First-principles data

r²SCAN+rVV10 gives the etch step CH2F2(g) → CH2F (on 1 O) + F (on 2 Zn) (CH2F2 breaking its C-F bond) on bare surface of noncrystalline InGaZnO4 (1.16 nm² cell) (remark: one patch of a glass that a learned potential made) a change Δp in the outward component of the cell's electric dipole moment from the starting surface to the final state with products adsorbed of 0.37 e Å. r²SCAN+rVV10 gives the etch step (*O)SiF3 + H2O(g) → *OH + SiF3(OH)(g) (H2O breaking the last Si-O back bond; once the site has reacted with 1 HF) on a-SiO2 with 4.1 F atoms/nm² (at the Si that starts bonded to F at 1.56, F at 1.57, F at 1.57 and O at 1.61 Å, whose 1.61 Å bond breaks, 1.45 nm² cell) (remark: one patch of a glass that a learned potential made; one site of one small amorphous model; the surface is metastable, as it has a lower form) a μ_⊥(TS) − μ_⊥(initial surface) per cell, positive toward the vacuum of -0.10 e Å and a Δμ per cell along the outward normal (final minus initial surface, any gaseous product removed) of 0.40 e Å. r²SCAN+rVV10 predicts that the etch step F2(g) → F (on a further Si) + F (on a further Si and its neighbour Si), with the surface's Si-Si parted (the first reaction of F2 near the C-Si dimer bond of (*Si)2(*SiF)CF; C in place of the reacting Si atom) on F/Si(100)-(2×1) with F-Si-Si-F dimers (1.18 nm² cell) has a μ_⊥(TS) − μ_⊥(initial surface) per cell, positive toward the vacuum of -0.02 e Å, a Hirshfeld partial charge on the reacting silicon in the transition state of 0.25 e and a change Δp in the outward component of the cell's electric dipole moment from the starting surface to the final state with products adsorbed of -0.04 e Å. r²SCAN+rVV10 gives the etch step (*N)2SiF2 + HF(g) + MeOH(g) → (*N)SiF3 + *NH + CH3OH(g) (HF breaking the Si-N back bond, with MeOH as the proton's relay; once the site has reacted with 1 HF; the site also has a dative bond to *NH2) on β-Si3N4(0001) with a mixed termination of 6.0 NH2 nm⁻² and 6.0 NH nm⁻² (1.50 nm² cell) a Δμ per cell along the outward normal (final minus initial surface, any gaseous product removed) of 0.05 e Å. r²SCAN+rVV10 gives the etch step (*Ge)2(*SiCl)GeCl + HCl(g) → (*Ge)2GeCl2 + *SiHCl (HCl breaking the Ge-Si dimer bond) on Si0.5Ge0.5(100)-(2×1), with one Cl on each dimer atom (at the Ge that starts bonded to Cl at 2.16, Ge at 2.44, Ge at 2.45 and Si at 2.47 Å, whose 2.47 Å bond breaks, 1.22 nm² cell) (remark: one random arrangement of the alloy) a μ_⊥(TS) − μ_⊥(initial surface) per cell, positive toward the vacuum of -0.14 e Å, a Hirshfeld partial charge on the reacting silicon in the transition state of 0.17 e, a Hirshfeld partial charge on the reacting germanium in the transition state of 0.19 e, a Hirshfeld partial charge on the reacting chlorine in the transition state of -0.21 e, a Hirshfeld partial charge on the reacting hydrogen in the transition state of -0.05 e and a change Δp in the outward component of the cell's electric dipole moment from the starting surface to the final state with products adsorbed of -0.01 e Å. r²SCAN+rVV10 predicts that the etch step ClF3(g) → ClF2 (on 1 Ge) + F (on 1 Ge) (ClF3 breaking its Cl-F bond) on (100)-oriented germanium with a bare surface of tilted dimers in p(2×2) periodicity (1.28 nm² cell) has a change Δp in the outward component of the cell's electric dipole moment from the starting surface to the final state with products adsorbed of -0.52 e Å. r²SCAN+rVV10 gives the etch step *NH2 + *NH → *N + NH3(g) (NH3 forming from NH2 and a neighbouring NH; once the site has reacted with 3 HCl) on bare (10-10)-oriented GaN substrate (0.99 nm² cell) a μ_⊥(TS) − μ_⊥(initial surface) per cell, positive toward the vacuum of -0.12 e Å, a vacuum-referenced energy of the slab's highest occupied state after reaction and desorption of any volatile product of -7.30 eV, an E_LUMO − E_vac of the slab (after the step, any gaseous product desorbed) of -5.56 eV and a Δμ per cell along the outward normal (final minus initial surface, any gaseous product removed) of -0.27 e Å. r²SCAN+rVV10 gives the etch step Br2(g) → Br (on 1 Al and 1 N) + Br (on 1 Al) (Br2 breaking its Br-Br bond) on bare (10-10)-oriented AlN substrate (0.93 nm² cell) a change Δp in the outward component of the cell's electric dipole moment from the starting surface to the final state with products adsorbed of -0.22 e Å.